amorphous In-Ga-Zn-O (In:Ga:Zn = 1:3:2), O atom (bonded to 3 Ga; 3.60 Å from the defect) at an O vacancy holding one H (charge -1; as H on metal; the missing O was bonded to 2 Ga and 1 Zn; nearest metals Ga at 1.5 Å, Ga at 1.7 Å, Zn at 2.3 Å, Ga at 3.2 Å and Ga at 3.3 Å); r2SCAN (remark: such values missed their lab check; a learned potential made the glass; metals trap two of the electrons, and in HSE06 such forms are almost never as stable as charge +1); ¹⁷O quadrupolar coupling constant C_Q 6.28 MHz; asymmetry ηQ of the quadrupole coupling tensor 0.13
amorphous Ga-Zn mixed oxide with a molar Ga-to-Zn ratio of 1:1, O atom (bonded to 2 Ga and 1 Zn at 1.81 to 1.95 Å), defect-free, melt-quenched sample 8; HSE06 on r2SCAN geometries (remark: such values missed their lab check; a learned potential made the glass); ¹⁷O quadrupolar coupling constant C_Q 5.95 MHz
amorphous In-Ga mixed oxide with a molar In-to-Ga ratio of 2:1, O atom (bonded to 3 In; 3.09 Å from the defect) at an O vacancy (charge +2; the missing O was bonded to 1 In and 2 Ga; nearest metals Ga at 2.6 Å, In at 2.7 Å, In at 2.9 Å, Ga at 2.9 Å and Ga at 3.5 Å); LAK on r2SCAN geometries (remark: such values missed their lab check; a learned potential made the glass; includes a lasting rearrangement of the glass); ¹⁷O quadrupolar coupling constant C_Q 4.63 MHz
amorphous In-Ga-Zn oxide (In:Ga:Zn = 3:1:1), O atom (bonded to 3 In and 1 Zn; 3.90 Å from the defect) at an O vacancy (charge +2; the missing O was bonded to 2 In and 2 Zn; nearest metals In at 2.0 Å, In at 2.2 Å, Zn at 2.6 Å, Zn at 2.9 Å and Zn at 3.1 Å); LAK on r2SCAN geometries (remark: such values missed their lab check; a learned potential made the glass; includes a lasting rearrangement of the glass); ¹⁷O quadrupolar coupling constant C_Q 2.95 MHz